Calculated properties

Crystal	Symmetry	System	Functional	Result
NaTiO(PO4)	P21/c	at 300 K	r2SCAN	intragrain lattice thermal conductivity along a for a grain size of 100 nm 2.2 W/(m K); b-axis lattice thermal conductivity of a single 100 nm grain 2.2 W/(m K); intragranular κ_lat along the c axis (grain size 100 nm) 2.6 W/(m K)
Al(OH)2Br·2H2O	C2/c	electrons	HSE06+SOC	thermopower at 600 K for a doping level of 1e+18 cm⁻³ -478 μV K⁻¹; thermopower at 600 K for a doping level of 1e+19 cm⁻³ -283 μV K⁻¹; thermopower at 600 K for a doping level of 1e+20 cm⁻³ -113 μV K⁻¹
InAl₂P₃	Cc	-	r2SCAN	dimensionless Fröhlich coupling strength for electrons 0.302; polaron binding energy E_pol (electron) 15 meV; electron polaron effective mass 0.36 m_0; Fröhlich coupling constant α for holes 0.421; hole polaron binding energy 21 meV; effective longitudinal optical phonon frequency 50 meV
K₂PdO₂	Immm	-	r2SCAN	pressure shift rate of the highest-frequency vibrational mode 5.9 cm-1/GPa; Grüneisen parameter of the highest-frequency mode 0.68; minimum mode Grüneisen parameter for frequencies at or above 50 cm-1 0.62; bulk modulus 60 GPa